DFT results

formula & symmetry & method & magnetization M [Bohr magnetons per atom] \\
\hline
tetragonal AgCu2AsTe4 & I-42m, No. 121 & r²SCAN & 0.00 \\